First-principles data

1. Ti2BN (Cmcm, #63): r2SCAN ħω_max 100 meV
2. Pd5Au2In (I4/mmm): r2SCAN ħω_max 25 meV
3. W3Mo (Fm-3m): r2SCAN ħω_max 31 meV
4. Ta5As4 (I4/m, #87): PBEsol+SOC ħω_max 32 meV
5. Ta3AlC2 MAX phase: r2SCAN ħω_max 87 meV
6. L12 TaIr3 (Pm-3m, #221): r2SCAN ħω_max 27 meV
7. NaAu2 (Fd-3m): PBEsol+SOC ħω_max 26 meV
8. TiNb3V8 (P3m1): r2SCAN ħω_max 42 meV
9. beta-Sn (I4_1/amd, #141): r2SCAN ħω_max 17 meV
10. InS (Pnnm), electrons: PBEsol on HSE06 bands ħω_max 40 meV
11. VWMo6 (P4/mmm, #123): r2SCAN ħω_max 36 meV
12. Hf2NbTe2 (I4/mmm, #139): PBEsol+SOC ħω_max 28 meV
13. LaPdAg2 (Cmcm): r2SCAN ħω_max 20 meV
14. Sc2AsTe (P6_3/mmc, #194): PBEsol+SOC ħω_max 33 meV
15. cinnabar (HgS) (P3_221, #154), electrons in the conduction band: PBEsol on HSE06 bands+SOC ħω_max 43 meV
16. BaSn3 (P6_3/mmc, #194): PBEsol+SOC ħω_max 17 meV